Q: What does PBEsol give for a neutral Al-on-Ga antisite in In3Ga2Al2As7 [I-4m2] (28-atom cell, from the pure elements)?
A: The formation energy is -0.26 eV.

Q: What does LDA give for neutral antisite Sc on the Zn sublattice (ScZn) in ScZn₂Ga intermetallic [P4/mmm, no. 123] (32-atom cell, from the pure elements) (remark: doubtful: it includes the strain energy of another functional's geometry)?
A: The formation energy is -0.11 eV.